Calculated properties

Crystal & System & Theory & Remark & Result \\
\hline
a 6-atom Co cluster on bare β-Mo2N(001) & lowest form found, unreacted with the surface & DFT-PBEsol & the same calculation in r2SCAN+rVV10 missed its lab check; the flat form isn't level & energy per atom to break the cluster up completely into isolated adatoms on the surface 0.25 eV; ΔE per atom relative to bulk metal 0.86 eV; binding energy per atom relative to free atoms (positive = bound) 4.96 eV \\
monoclinic HfO$_{2}$ of space group P21/c doped with V at a 6.25% cation-site fraction and N at a 3.12% anion-site fraction & unstressed, disorder represented by a single Hf$_{30}$V$_{2}$O$_{62}$N$_{2}$ quasirandom cell & DFT-PBEsol & - & one third of the trace of the static dielectric tensor at fixed strain 19.3; smallest principal static relative permittivity, strain-clamped 16.4; intermediate principal static dielectric constant at constant strain 20.6; largest principal static dielectric constant at fixed strain 20.8 \\